Calculated properties

| crystal | space group | case | theory | remark | result |
|---|---|---|---|---|---|
| titanium mononitride | Fm3̄m, no. 225 | triangular-microfaceted close-packed step (B step) between Ti-terminated (111) terraces, single-height unreconstructed steps separated by 13.8 Å terraces on (332), edge termination ranked second in stability by PBEsol at the centre of the chemical potential window, lowest coordination number 2 on Ti, 0.33 N atoms missing per period with respect to bulk and terraces | DFT (PBEsol) | the same calculation in r2SCAN+rVV10 missed its lab check; the unreconstructed terrace may be unstable against steps | formation energy per step period at the center of the chemical potential range bounded by the pure elements 835 meV; E_step per unit length (μ midway between the pure-element limits) 280.3 meV/Å; step formation energy per period in the Ti-rich limit (μ_Ti of pure Ti) 187 meV; step formation energy per period in the N-rich limit (μ_N of pure N) 1482 meV |
| tungsten | Im3̄m, no. 229 | [1̄11]-oriented step edge on the (211) face, no reconstruction, monolayer-high, from the (734) vicinal surface with 15.6 Å wide terraces | r2SCAN+rVV10 on rescaled PBEsol geometries | this method missed its lab check; not converged with the slab's thickness or the k-mesh | formation energy per step-edge period 214 meV; ledge energy per unit length 77.9 meV/Å |
| nickel | Fm3̄m, no. 225 | densely packed, square-faceted A step on the (111) facet, no reconstruction, monolayer-high, from the (112) vicinal surface with 5.7 Å wide terraces | LDA on rescaled PBEsol geometries | the same calculation in r2SCAN+rVV10 missed its lab check | formation energy per step-edge period 473 meV; ledge energy per unit length 195.2 meV/Å |